Task: estimate the DFT-r2SCAN result for Ba2MgZn4Al3 (P-4m2, No. 115).
Answer: shear modulus 28.7 GPa, Young's modulus 71.7 GPa, Poisson ratio 0.25, density 4.58 g/cm³, hydrostatic bulk modulus 47.9 GPa and universal anisotropy index 0.43

Task: estimate the r2SCAN shifted to the HSE06 gap result for Ba2YCu2InO7 (P4/mmm).
Answer: refractive index at long wavelengths 2.24, electronic permittivity 5.01, refractive index at 589 nm 2.41, birefringence at long wavelengths 0.316, birefringence at 589 nm 0.491 and Abbe number 7.1

Task: estimate the r2SCAN+U+rVV10 result for LiTl2VBr6 (P-1, No. 2).
Answer: electron effective mass 9.20 electron masses

Q: What does DFT-r2SCAN give for MgNiSn (F-43m, No. 216)?
A: The mean Bader charge (Mg) is 1.56 e, the mean Bader charge (Ni) is -1.18 e and the mean Bader charge (Sn) is -0.38 e.